Calculated properties

crystal & space group & system & method & remark & result \\
\hline
normal spinel MgAl2O4 & - & molybdenum atom occupying an aluminum lattice site (Mo_Al) & DFT-HSE06 & less sure for a partly filled d or f shell; the host's gap may be too narrow & (−/0) CTL above the VBM 6.43 eV; (−/0) CTL below the CBM 0.75 eV \\
zinc-blende Si0.5Ge0.5 & F-43m, no. 216 & nickel atom occupying a silicon lattice site (Ni_Si), chemically ordered alloy, total spin moment of 1 μ_B in the +1 charge state and 2 μ_B in the 0 charge state & DD-r2SCAN & the same atoms are lower as another defect; the spin is unsure & (0/+) CTL above the VBM 0.07 eV; (0/+) CTL below the CBM 1.03 eV \\
ferroelectric LiNbO3 & R3c, no. 161 & lanthanum atom occupying a lithium lattice site (La_Li) & DFT-HSE06 & less sure for a partly filled d or f shell; the carriers may be the host's own; a charge may not be stable; the host's gap is unsure & (2+/3+) CTL above the VBM 0.72 eV; (2+/3+) CTL below the CBM 4.51 eV \\
cubic SrTiO3 & Pm-3m, no. 221 & ruthenium atom occupying a titanium lattice site (Ru_Ti) & DD-RSH-CAM & less sure for a partly filled d or f shell & (0/+) CTL above the VBM 2.35 eV; (0/+) CTL below the CBM 1.92 eV; (−/0) CTL above the VBM 2.78 eV; (−/0) CTL below the CBM 1.49 eV; (2−/−) CTL above the VBM 3.20 eV; (2−/−) CTL below the CBM 1.07 eV \\
B-Ta2O5 & C2/c, no. 15 & zinc atom occupying a tantalum lattice site (Zn_Ta) & DFT-HSE06 & the host's gap is unsure & (+/2+) CTL above the VBM 1.56 eV; (+/2+) CTL below the CBM 3.20 eV; (3−/+) CTL above the VBM 1.64 eV; (3−/+) CTL below the CBM 3.12 eV \\
an extra Mo atom in silicon-rich hydrogenated amorphous silicon nitride (SiN:H) with 13% H & - & mean over cells' lowest sites & r2SCAN+rVV10 on r2SCAN geometries & not checked against measurements; the glass is a bond-switching model & (+/2+) CTL above the VBM 0.12 eV; (0/+) CTL above the VBM 0.78 eV \\
α-Al2O3 & - & phosphorus atom occupying an oxygen lattice site (P_O), M_tot = 1 μ_B at q = +4, M_tot = 0 μ_B at q = +3 & DFT-r2SCAN & it has rearranged away from the named sites; an unsure charge correction; this method missed its lab check & (3+/4+) CTL above the VBM 2.25 eV; (3+/4+) CTL below the CBM 4.91 eV \\
Bi substituting for W in free-standing monolayer 2H-WS2 & - & - & dielectric-dependent range-separated hybrid r2SCAN & such values missed their lab check & (0/+) CTL above the VBM 0.49 eV; (0/+) CTL below the CBM 2.44 eV; charge-state transition energy E(+1/0) on the absolute vacuum scale -5.94 eV; (−/0) CTL above the VBM 1.45 eV; (−/0) CTL below the CBM 1.48 eV; charge-state transition energy E(0/-1) on the absolute vacuum scale -4.98 eV \\